Calculated properties

| compound | symmetry | theory | mean atomic volume [A^3/atom] |
|---|---|---|---|
| GaNaTe₂ | I4̄2d, #122 | r2SCAN0 | 33.3 |